At the HSE06 level, K₂Pd₃Te₄ (space group Fmmm, #69) shows a calculated widest band gap in the vicinity of the Fermi level of 0.991 eV and a calculated electronic gap between occupied and empty levels of 0.991 eV.